First-principles data

Task: estimate the DD-r2SCAN result for aluminum at the hafnium position paired with a vacant oxygen site in m-HfO2 (O site surrounded by 3 Hf atoms averaging 2.08 Å away, m_tot(q = 0) = 1 μB, m_tot(q = -1) = 0 μB, q = -1 not in its ground-state configuration) (remark: such values missed their lab check).
Answer: vertical photoluminescence energy for electron capture at charge 0 0.23 eV and E_abs for electron photoemission to the conduction band from q = -1 (vertical) 2.26 eV